HSE06 gives Lu2WO6 (lutetium tungsten oxide) [C2/c] a net magnetic moment of 0.00 μB/atom.